Computed values

compound & symmetry & system & functional & remark & result \\
\hline
reaction Mo(C6H6)(CO)3(g) + 3/4 CH3CH2OH(g) → Mo(s) + 5/4 C6H6(g) + 3/4 CH3CHO(g) + 3/2 CO2(g) & - & - & ωB97M(2) with measured sublimation enthalpies & the same calculation in ωB97M-V missed its lab check & Δ$_r$H(298 K) -0.81 eV \\
monoclinic hafnia & P2$_1$/c & point defect Os$_\text{Hf}$, N↑ − N↓ equivalent to 1 μB at q = -1 and 0 μB at q = -2 & DD-r2SCAN & - & mass-weighted displacement ΔQ between charge states -1 and -2 3.65 amu^½ Å; peak atomic displacement for the -1/-2 charge-state pair 0.19 Å \\
the gas-phase dissociative ionization e⁻ + Zr(OH)3 → Zr(OH)2 + OH⁺ + 2 e⁻ & - & - & CCSD(T)//ωB97X-D3(BJ) & not checked against measurements; a ground state's spin is unsure & 0 K thermochemical limit for the reaction 18.71 eV \\
gas-phase reaction InMe2(dmp) + HF → InMe2F + NMe2Pr & - & dmp: 3-dimethylaminopropyl & transition-state theory on CCSD(T)//PBE0-D3(BJ) & not checked against measurements; the barrier from the reactants' complex may be much higher & log10 of the effective first-order rate constant in s⁻¹ for 100 Pa of coreactant at 200 °C -1.2; log10 of the effective first-order rate constant in s⁻¹ for 100 Pa of coreactant at 300 °C -0.5; log10 of the effective first-order rate constant in s⁻¹ for 100 Pa of coreactant at 400 °C 0.0 \\
amorphous ZrF4 & - & reaction ZrCl3* + F* + HCl(g) → ZrCl4* + HF(g) at a top Zr atom (originally bonded to 6 F), 1.39 nm² cell & rev-vdW-DF2//r2SCAN+rVV10 & not checked against measurements; a state may be metastable; one site of one small amorphous model & reaction energy of the ligand uptake step 0.67 eV \\
rock salt AlN with Mg on 12.5% of the cation sites and Ti on 12.5% of the cation sites & - & stress-free, one quasi-random Al36Mg6Ti6N48 cell & r2SCAN+rVV10 & not checked against measurements & lattice parameter a 4.097 Å \\
Al (aluminum) & Fm$\bar{3}$m & free-standing [100] nanowire (d = 0.45 nm), 4 atoms per unit cell & RPBE on rescaled r2SCAN geometries & this method missed its lab check on elements' work functions; run without spin, though it may be magnetic & WF 4.13 eV \\
polar orthorhombic (Pca21) ZrO$_2$ with Y on 6.25% of the cation sites and compensating vacancies on 1.56% of the O sites, with the dopants filling adjacent cation planes in turn, normal to the polar phase's b axis & - & stress-free Zr$_{30}$Y$_2$O$_{63}$ supercell, uniform polarization switching through the Pbcm phase, oxygen passing through the cation planes & r2SCAN+rVV10 & - & average relative displacement of anions and cations on polarization reversal 0.716 Å; average effective charge carried by an anion during switching -2.02 e \\
gas-phase reaction GaH2(NCO) → GaH + HNCO & - & - & ωB97M-V//PBE0-D3(BJ) & not checked against measurements & heat of reaction at 298 K (ΔH, negative if exothermic) 142.1 kJ mol⁻¹; ΔG$_{rxn}$ at 298 K and 1 bar 104 kJ mol⁻¹; ΔG$_{rxn}$ at 500 K and 1 bar 77 kJ mol⁻¹; ΔG$_{rxn}$ at 700 K and 1 bar 50 kJ mol⁻¹ \\
H_i in an Mo(110)/a-Al$_2$O$_3$/Mo(110) stack & - & interface 1, 2.7 Å on the electrode side, density per area 8.9×10¹³ cm⁻² & r2SCAN meta-GGA & one site in one model; not checked against measurements & E$_f$ at the electrode's E$_F$ (H$_2$ molecule reference) 0.43 eV \\
rearranged OH-terminated amorphous Al$_2$O$_3$ after adsorption of 5.4 HCl/nm² & - & reaction HCl(g) → HCl(surface, split or whole), 1.11 nm² surface cell & HSE06//r2SCAN+rVV10 & not checked against measurements; a rebuilt layer, which a real surface needn't reach; one patch of a glass that a learned potential made & avg. reaction energy, zero to current coverage -0.82 eV; interval-averaged reaction energy (coverage from 3.6/nm² to the current coverage) -0.48 eV \\
freestanding AlN thin film with (0001) orientation and 4 cation layers derived from the wurtzite structure (P63mc) & - & cell: 2×2, cell area: 33 Å², adsorbates per cell: 3 × (F⁻ on positive face + H⁺ on negative face) & HSE06 on r2SCAN+rVV10 geometries & not checked against measurements; sensitive to the arrangement of H; the k-mesh can miss a band edge & ionization energy I at the face with positive polarization charge 9.87 eV; ionization potential of the negatively polarized surface 4.85 eV; electron affinity of the positive polar surface 5.82 eV; EA (negative polar face) 0.79 eV; calculated band gap (counting any surface states) 4.0 eV \\
the reaction CH2C(O)CHC(CH2)O* → CH2C(O)CHC(CH)O* + H* on Rh(111) precovered with 6.0 O per nm² & - & 1.01 nm² cell & harmonic transition-state theory on optB88-vdW//rev-vdW-DF2 & the same calculation in rev-vdW-DF2 missed its lab check on clean surfaces' barriers & log₁₀ of the forward rate constant k$_f$ (s⁻¹) at 200 °C 0.4; log₁₀ of the forward rate constant k$_f$ (s⁻¹) at 300 °C 2.8; log₁₀ of the forward rate constant k$_f$ (s⁻¹) at 400 °C 4.4; log10 k$_b$ (s⁻¹ per site, unit coverages) at 300 °C 10.4 \\
germanium on the indium site with added hydrogen near the interface of a-HfO$_2$ on a-In$_3$GaZn$_2$O$_8$ & - & depth in a-In$_3$GaZn$_2$O$_8$ = 3.3 Å, relative to interface 1 & HSE06 hybrid DFT & one site in one model; one charge is only metastable; the glass itself may hold the carrier; its depth differs with its charge; this method missed its lab check & E$_t$ − E$_v$ (+2/+1), a-In$_3$GaZn$_2$O$_8$ 3.13 eV; E$_t$ − E$_v$ (+2/0), a-In$_3$GaZn$_2$O$_8$ 2.38 eV \\
gaseous AlH(AsH3) & - & name: (arsine)hydridoaluminium & ωB97M-V//ωB97X-D3(BJ) & not checked against measurements & vertical detachment energy of the rearranged anion 1.30 eV \\
NO-covered Si-terminated TaSi$_2$(10$\bar{1}$2) & - & surface cell area 1.53 nm² & RPBE//rev-vdW-DF2 & not checked against measurements; the surface itself rearranges; at best metastable in rev-vdW-DF2; the program warned about an electronic state & mean energy of adsorption per adsorbed species at 9.8 nm⁻² (more negative = stronger binding, zero = unbound) -1.30 eV \\
near-interface regular oxygen atom, a-Al$_2$O$_3$ on a-InGaZnO$_4$ & - & 3.1 Å into the amorphous Al2O3 from interface 2, total charge +1, reaction: O-H → H on another O, sought towards the channel's middle & r2SCAN meta-GGA & one path at one site in one model; may include a change elsewhere in the stack; an end point may not be fully relaxed; not checked against measurements & activation energy of the forward reaction 0.09 eV \\
second intermediate in the aqueous oxidation of the Si-H bond of Si(SiH3)2(OH)-H (a cluster model of silicon) by peracetic acid & - & 3 further explicit waters, etchant at 1 mol/L, multistep oxidation; at this point: adduct & B3LYP-D4/C-PCM & - & distance between the central Si and the leaving H 1.478 Å \\
amorphous indium zinc oxide with an atomic In:Zn ratio of 1:5 & - & Zn atom (bonded to 4 O at 1.92 to 2.09 Å), quenched, defect-free, sample ID 2 & LAK on r2SCAN geometries & such values missed their lab check; a learned potential made the glass & ⁶⁷Zn quadrupole coupling C_Q (eQV_zz/h) 28.1 MHz \\
regular Zn–O bond near the interface between amorphous InGaZnO$_4$ and amorphous SiO$_2$ on top of it & - & 0.6 Å into the amorphous SiO2 from interface 1, total charge 0, reaction: Zn-O + H2 → Zn-H + H-O & r2SCAN meta-GGA & one path at one site in one model; only H's modes are counted; not checked against measurements & zero-point energy correction to the forward activation energy, with hydrogen 0.117 eV; zero-point energy of the transition state minus that of the reactant state, with deuterium 0.083 eV; ZPVE correction to the reverse reaction barrier with H -0.075 eV; ΔE$_{ZPE}$,rev (D) -0.053 eV; ZPE correction to the reaction energy (H) 0.192 eV; ZPE correction to ΔE$_{rxn}$ with D in place of H 0.136 eV \\
an isolated pair of neutral K and Rh atoms & - & lowest electronic state found, head-on collision, by centre-of-mass energy & scalar-relativistic ωB97M-V & not checked against measurements & minimum interatomic separation R$_{min}$ in a collision at 1000 eV 0.575 Å; minimum interatomic separation R$_{min}$ in a collision at 3000 eV 0.3928 Å \\
polar o-Hf$_{0.5}$Zr$_{0.5}$O$_2$ with 3.12% of the cations replaced by Mg and 1.56% of the O sites left vacant as compensation & - & (111) layer under equibiaxial strain of -1%, one Zr$_{16}$Hf$_{15}$MgO$_{63}$ special quasi-random cell, domain-wall-free switching through Pbcm with oxygen displaced across the cation layers & r2SCAN+rVV10 & not checked against measurements & polarization reversal barrier 139.4 meV per formula unit; energy offset of the reversed-polarization state from the starting state, without dopant migration 1.1 meV per formula unit; c-axis spontaneous polarization, half the polarization change on switching 65.4 μC/cm²; out-of-plane P$_s$ 38.6 μC/cm² \\
otherwise H-passivated Si(001)-2×1 surface & - & reaction Si2H6(g) → SiH3* + SiH3* (dissociative adsorption; SiH3 goes to the Si atom and SiH3 to the Sn atom) at the two atoms of one dimer (bare Si and bare Sn), 2.36 nm² surface cell & rev-vdW-DF2//r2SCAN+rVV10 & not checked against measurements & precursor-state adsorption energy before reaction (negative = bound) -0.50 eV; reaction energy relative to the separated reactants, product at the best site found -1.88 eV \\
an SnS-type monolayer of SnTe & - & at +4% strain along the armchair axis with the other axis held, relaxed from a polar start & DFT (PBEsol) & not checked against measurements & 2D stress in the armchair direction (tensile positive) 1.22 N/m; in-plane 2D stress along zigzag (negative if compressive) 0.77 N/m \\
rutile TiO$_2$ with 1 Al_Ti and 1 H_i per 8-f.u. cell & - & most stable configuration found, (101)-oriented film pseudomorphic on RuO$_2$, P1 symmetry & DFT-LDA & not checked against measurements; for one orientation of the dopants & strain energy referenced to the fully relaxed, stress-free cell 10.5 meV per formula unit; average biaxial stress (+ tensile, − compressive) -3.9 GPa; in-plane strain ε$_∥$ applied via the basal lattice parameter (> 0 for tension) -2.40 %; ε$_{in}$-plane imposed through lattice constant c (tensile strain positive) 5.62 % \\
amorphous Ta2O5 with 4.7 OH per nm² & - & reaction MoCl5 → MoCl4* + Cl* (with one of the surface's O pulled off it and onto the Mo in the product's settled form), 1.27 nm² cell & optB88-vdW//r2SCAN+rVV10 & not checked against measurements; one patch of a glass that a learned potential made; other bonds change too; the slab has a lower form & reaction energy from the separated reactants to the adsorbed products, with the surface annealed -2.55 eV \\
*BHCl → *BCl + *H over Ir(111) & - & - & RPBE//rev-vdW-DF2 & not checked against measurements & reaction energy with each species adsorbed separately -1.14 eV \\
Si$_2$Cl$_6$* dissociation into SiCl$_2$SiCl$_3$* and Cl* on the Si-terminated (112) surface of tetragonal MoSi$_2$ with 9.7 preadsorbed O atoms per nm² & - & surface cell area 1.24 nm² & optB88-vdW//rev-vdW-DF2 & the same calculation in rev-vdW-DF2 missed its lab check on clean surfaces' barriers; the surface itself rearranges; the layer rearranges into a lower form than its reference; the layer has a lower arrangement that the search missed; counts from the reactant's rearranged layer; the search may have missed a lower arrangement of the layer; may include a further rebuilding of the surface; the barrier may be too low, as DFT didn't follow the whole path & E$_a$ from the adsorbed reactant 1.00 eV; reverse activation barrier from the separately adsorbed products 2.24 eV \\
one added water molecule (whole or as two hydroxyls) in amorphous In-Ga-Zn oxide (In:Ga:Zn = 1:3:6) & - & at a site beside a void where it rests at charge 0 as two hydroxyls, with O bonded to Zn at 2.02 Å, Zn at 2.12 Å, In at 2.28 Å, and O bonded to Zn at 1.97 Å, Ga at 1.99 Å & HISS & a learned potential made the glass; not checked against measurements, and a related check on crystals missed; one site in one model & reaction energy for dissociation of the molecule into two hydroxyls -0.35 eV \\
HfZrO4 & Cmmm & Fe on Hf's site, with the pure elements as reservoirs & HSE06 hybrid DFT & a hybrid suits this metal reservoir poorly; not checked against measurements & defect formation enthalpy with the Fermi energy at midgap 6.30 eV; equilibrium charge state for a mid-gap Fermi level -1 e; defect formation energy ΔH$_D$,q (q = +2, E$_F$ = E$_V$) 7.29 eV; defect formation energy ΔH$_D$,q (q = +1, E$_F$ = E$_V$) 7.72 eV; defect formation energy ΔH$_D$,q (q = 0, E$_F$ = E$_V$) 8.23 eV; defect formation energy ΔH$_D$,q (q = -1, E$_F$ = E$_V$) 8.96 eV \\
gaseous TiBr3 & - & name: titanium tribromide & ωB97X-D3(BJ) & - & Hirshfeld charge on Ti 0.40 e; Hirshfeld charge q(Br) per atom -0.13 e; Ti Hirshfeld spin population 1.01; Hirshfeld ρ$_s$ per Br atom 0.00 \\
dimerized Si(100)-(2×1) surface saturated with one H atom per dimer atom & - & reaction Si-H* + SiH3Cl → Si-Cl* + SiH4, cell footprint 1.18 nm², gas pressure set to 10 Pa & transition-state theory on ωB97M-V//r2SCAN+rVV10 & not checked against measurements & decadic logarithm of the rate constant for release of the gaseous product from the surface in s⁻¹ at 250 °C 12.8 \\